First-principles data

## P1 Se1 Ti1 [No. 71], (100)-oriented surface, 10.0 Å thick layer
DFT (LDA) results
remark: doubtful: it includes the strain energy of another functional's geometry
surface energy γ: 1.52 J/m^2

## O1 Pr1 Sb1 Zn1 [No. 129]
HISS results
calculated band gap: 1.16 eV

## antiperovskite Ni3InN, Cd_In center, 1 in every 8 substituted
HSE12 results
electronic DOS in a window of about ±0.4 eV centered on the Fermi energy: 0.207 states/eV per atom

## Ca2 P1 Rh3 [No. 166]
DFT (LDA) results
electronic DOS in a window of about ±0.4 eV centered on the Fermi energy: 0.522 states/eV per atom

## Al1 Cu2 Ti1 [No. 99], Vac_Al[0] center (site 2 of 3), 48-atom cell, μi = μi(pure element)
SOGGA results
remark: doubtful: it includes the strain energy of another functional's geometry
formation enthalpy: 0.82 eV

## Ga2 In2 P3 Sb1 [No. 156], Ge_P center (site 1 of 3), 1 in every 12 substituted
MACE-MPA-0 (machine-learned potential) results
substitution energy E_sub: 0.97 eV

## PuOsB4 [Cmmm]
DFT-HSE06 results
remark: not the ground state
electronic DOS in a window of about ±0.4 eV centered on the Fermi energy: 0.114 states/eV per atom
spin polarization near the Fermi level: 17.36 %
largest local magnetic moment (spin contribution): 4.420 μ_B

## As3 Ba1 [No. 14]
HSEsol results
calculated band gap: 1.54 eV

## Al5 Pd1 Zr1 [No. 123], Zn_Al center (11-fold site), 1 in every 20 substituted
DFT-HSE06 results
electronic DOS in a window of about ±0.4 eV centered on the Fermi energy: 0.299 states/eV per atom

## Hf4 Ru7 Si6 [No. 229], Vac_Ru[0] center (6-fold site), 34-atom cell, μi = μi(pure element)
PET-MAD-S 1.6 (machine-learned potential) results
formation enthalpy: 4.36 eV

## FeCoAl [P3m1], neutral Co vacancy (14-fold site), 36-atom cell, from the pure elements
r2SCAN+rVV10 results
formation enthalpy: 1.57 eV

## Pb3 S4 Zn1 [No. 221]
SCAN results
remark: doubtful: it includes the strain energy of another functional's geometry
energy of mixing ΔE_mix (reference states: PbS and ZnS, both in space group Fm-3m): 154.4 meV atom⁻¹